DFT results

We ran r2SCAN on YRu2Si2 [I4/mmm, #139] (remark: not checked against measurements) and found that its ρλ along the a axis at constant λ is 16.2 ×10⁻¹⁶ Ω m², its (ρ₀λ)_c, constant mean free path is 9.95 ×10⁻¹⁶ Ω m² and its direction-averaged ρ₀λ product (constant mean free path approximation) is 13.4 ×10⁻¹⁶ Ω m².

We ran HSE06 on TiRhSi [Pnma, #62] (r2SCAN structure, axes b < a < c) and found that its ρλ along the a axis at constant λ is 22.4 ×10⁻¹⁶ Ω m², its (ρ₀λ)_b, constant mean free path is 14.3 ×10⁻¹⁶ Ω m², its (ρ₀λ)_c, constant mean free path is 12.8 ×10⁻¹⁶ Ω m² and its ratio λ/⟨σ⟩ of mean free path to direction-averaged conductivity (constant λ) is 15.6 ×10⁻¹⁶ Ω m².

When YPt2Si2 [P4/nmm] (r2SCAN structure) is calculated with PBEsol, the ρλ along the a axis at constant λ is 10.2 ×10⁻¹⁶ Ω m², the (ρ₀λ)_c, constant mean free path is 18.8 ×10⁻¹⁶ Ω m² and the ratio λ/⟨σ⟩ of mean free path to direction-averaged conductivity (constant λ) is 12.0 ×10⁻¹⁶ Ω m².

We ran r2SCAN + SOC on CrB-type HfAl [Cmcm, #63] (remark: not checked against measurements) and found that its ρλ along the a axis at constant λ is 7.09 ×10⁻¹⁶ Ω m², its (ρ₀λ)_b, constant mean free path is 21.6 ×10⁻¹⁶ Ω m², its (ρ₀λ)_c, constant mean free path is 20.7 ×10⁻¹⁶ Ω m² and its direction-averaged ρ₀λ product (constant mean free path approximation) is 12.7 ×10⁻¹⁶ Ω m².

We ran r2SCAN + SOC on LuNi2Ge2 [I4/mmm, #139] (remark: not checked against measurements) and found that its ρλ along the a axis at constant λ is 12.3 ×10⁻¹⁶ Ω m², its (ρ₀λ)_c, constant mean free path is 8.68 ×10⁻¹⁶ Ω m² and its direction-averaged ρ₀λ product (constant mean free path approximation) is 10.8 ×10⁻¹⁶ Ω m².

We ran PBEsol on ZrRhGa [P-62m] (r2SCAN structure) and found that its ρλ along the a axis at constant λ is 26.5 ×10⁻¹⁶ Ω m², its (ρ₀λ)_c, constant mean free path is 11.1 ×10⁻¹⁶ Ω m² and its ratio λ/⟨σ⟩ of mean free path to direction-averaged conductivity (constant λ) is 18.1 ×10⁻¹⁶ Ω m².

We ran r2SCAN + SOC on SrAu3Ge [P4/nmm, #129] (r2SCAN structure) and found that its ρλ along the a axis at constant λ is 17.7 ×10⁻¹⁶ Ω m², its (ρ₀λ)_c, constant mean free path is 12.8 ×10⁻¹⁶ Ω m² and its ratio λ/⟨σ⟩ of mean free path to direction-averaged conductivity (constant λ) is 15.7 ×10⁻¹⁶ Ω m².

We ran r2SCAN on gamma′-Cu3Al (with the a axis shorter than b) (remark: not checked against measurements) and found that its ρλ along the a axis at constant λ is 6.81 ×10⁻¹⁶ Ω m², its (ρ₀λ)_b, constant mean free path is 8.54 ×10⁻¹⁶ Ω m², its (ρ₀λ)_c, constant mean free path is 7.94 ×10⁻¹⁶ Ω m² and its direction-averaged ρ₀λ product (constant mean free path approximation) is 7.69 ×10⁻¹⁶ Ω m².

We ran HSE06 on ScRuSi [Pnma, #62] (remark: not checked against measurements) and found that its ρλ along the a axis at constant λ is 25.5 ×10⁻¹⁶ Ω m², its (ρ₀λ)_b, constant mean free path is 10.1 ×10⁻¹⁶ Ω m², its (ρ₀λ)_c, constant mean free path is 13.1 ×10⁻¹⁶ Ω m² and its direction-averaged ρ₀λ product (constant mean free path approximation) is 14.0 ×10⁻¹⁶ Ω m².

We ran r2SCAN on NbGa3 [I4/mmm, #139] (r2SCAN structure) and found that its ρλ along the a axis at constant λ is 60.8 ×10⁻¹⁶ Ω m², its (ρ₀λ)_c, constant mean free path is 43.1 ×10⁻¹⁶ Ω m² and its ratio λ/⟨σ⟩ of mean free path to direction-averaged conductivity (constant λ) is 53.5 ×10⁻¹⁶ Ω m².

When LiPdH [P4/mmm, #123] (r2SCAN structure) is calculated with LAK, the ρλ along the a axis at constant λ is 14.7 ×10⁻¹⁶ Ω m², the (ρ₀λ)_c, constant mean free path is 14.2 ×10⁻¹⁶ Ω m² and the ratio λ/⟨σ⟩ of mean free path to direction-averaged conductivity (constant λ) is 14.5 ×10⁻¹⁶ Ω m².

When Pt3Ga7 [Im-3m, #229] (r2SCAN structure) is calculated with LAK, the ρ₀λ figure of merit in the constant-mean-free-path approximation is 17.9 ×10⁻¹⁶ Ω m².

When LiAu3 [Pm-3m, #221] (r2SCAN structure) is calculated with r2SCAN + SOC, the ρ₀λ figure of merit in the constant-mean-free-path approximation is 13.8 ×10⁻¹⁶ Ω m².

We ran r2SCAN on AuCu3-type ScGa3 (remark: not checked against measurements) and found that its ρ₀λ figure of merit in the constant-mean-free-path approximation is 9.22 ×10⁻¹⁶ Ω m².

We ran PBEsol on Re2N [P6_3/mmc, #194] (r2SCAN structure) and found that its ρλ along the a axis at constant λ is 9.85 ×10⁻¹⁶ Ω m², its (ρ₀λ)_c, constant mean free path is 11.0 ×10⁻¹⁶ Ω m² and its ratio λ/⟨σ⟩ of mean free path to direction-averaged conductivity (constant λ) is 10.2 ×10⁻¹⁶ Ω m².

When La2Rh2Cd [P4/mbm, #127] (r2SCAN structure) is calculated with LAK, the ρλ along the a axis at constant λ is 29.1 ×10⁻¹⁶ Ω m², the (ρ₀λ)_c, constant mean free path is 17.2 ×10⁻¹⁶ Ω m² and the ratio λ/⟨σ⟩ of mean free path to direction-averaged conductivity (constant λ) is 23.7 ×10⁻¹⁶ Ω m².